Formula & Case & Theory & Remark & Core-level Ta 4f7/2 binding-energy shift (relative to the substrate's own line) [eV] & Initial-state part of the Ta 4f7/2 shift (relative to the substrate's own line) [eV] & Final-state (screening) part of the Ta 4f7/2 shift (relative to the substrate's own line) [eV] \\
\hline
bare cubic TaN(100), distorted & surface Ta atom (bonded to H and 5 N; 0.6 Å below the adsorbate-free surface's top heavy atom; one of 3 alike) beside intact adsorbed SiH3(NiPr2), coverage 0.65 per nm² & r2SCAN ΔSCF on r2SCAN+rVV10 geometries & its lab check passed, but had no case like this; the thin slab distorts; the surface is metastable, as it has a lower form; the slab is probably too thin, so it may be 0.4 eV off; at best metastable, as a reacted form is lower & -0.28 & -0.39 & 0.11 \\